Computed values

Calculations on CuNi15Th16N32 in I4/m with r2SCAN meta-GGA yield a net magnetic moment μ of 0.00 μB per atom. With r2SCAN meta-GGA, we obtain for orthorhombic Mn₂Al₅ in Cmcm, No. 63 a formation energy per atom of -0.20 eV atom⁻¹. With GGA-PBEsol, we obtain for the (301) surface of monoclinic SrY₉Ga₂S₈ in P2/m, No. 10 a WF of 2.98 eV. Calculations on SrMgPI in P3m1 with r2SCAN meta-GGA yield a formation energy per atom of -1.34 eV atom⁻¹. With HSE06 hybrid DFT, we obtain for Sn6SiO8 in P63mc a computed smallest direct gap of 2.58 eV, a calculated density of 5.21 g/cm³ and an E_compound − E_competing phases of 49 meV/atom. With GGA-PBEsol, we obtain for orthorhombic Ac₃MgIr in Cmcm, No. 63 a shear modulus of 14 GPa and a Young's modulus of 37 GPa. Calculations on monoclinic AcNbO₄ in P2/c, No. 13 with r²SCAN+rVV10 yield a K_0 of 138 GPa. With r2SCAN meta-GGA, we obtain for rhombohedral Sc₆B₆N₂HF in R3m, No. 160 a net magnetic moment μ of 0.00 μB per atom.